First-principles data

Ga2Al2As3Sb (Cm) by r2SCAN -> volume per atom 24.4 A^3/atom
As3 K2 (Fmmm, no. 69), neutral vacancy on the potassium sublattice (10-fold site), 30-atom cell by PBEsol -> calculated widest band gap in the vicinity of the Fermi level 0.349 eV, calculated E$_{gap}$ (HOMO-LUMO) 0.000 eV
Fe1 Ni1 Zn2 (P4/mmm, no. 123) by vdW-DF2 -> mean density of states in a window of roughly ±0.2 eV centred on E$_F$ 0.562 states/eV per atom, average electron speed at the Fermi level 4.155 10⁵ m/s, spin polarization near E$_F$ -37.93 %, largest atomic spin magnetic moment 2.240 μB
Co8 Hf1 (I4/mmm, no. 139), iridium substitutional on cobalt (next to 10 Co and 2 Hf), 1 in 24 by PBEsol+DMFT -> largest long-lived d-shell local moment in the paramagnetic state 0.694 μB, maximum equal-time d-shell moment 1.571 μB
M-carbon (C), neutral vacancy (site 4 of 4), 32-atom cell by SCC-DFTB (tight binding) -> net magnetic moment of the simulation cell (spin only) 2 μB, largest atomic spin magnetic moment 0.850 μB
Nb1 O4 V1 (Pmma, no. 51) by PET-OMat-S (machine-learned potential) -> volume per atom 19.1 A^3/atom
(100)-oriented ordered Cd$_{0.5}$Hg$_{0.5}$S surface (P-4m2, no. 115), 6.2 Å film by HSE06 -> average distance from each atom to its closest neighbor 2.491 Å, film thickness t from the outermost nuclear positions 4.452 Å, shortest nearest-neighbor distance 2.459 Å
Ca3Zn2As4 (C2/m), (010) surface, 6.2 Å film by r2SCAN -> mean density of states in a window of roughly ±0.2 eV centred on E$_F$ 0.283 states/eV per atom
(100)-oriented Ba1 Ga3 Ni1 surface (I4mm, no. 107), 6.6 Å film by r2SCAN -> surface energy γ 0.83 J m-2
Mo5 Nb2 V1 (I4/mmm, no. 139) by r2SCAN -> lattice constant a 6.330 Å, c lattice constant 6.336 Å
LaPdP (P63/mmc), (11-20) surface, 4.2 Å film by HISS -> valence band maximum below the vacuum level 3.98 eV
Ag1 In1 Mg2 Te4 (I-42m, no. 121), scandium substitutional on indium, 1 in 5 by r2SCAN+rVV10 -> energy of substitution -1.71 eV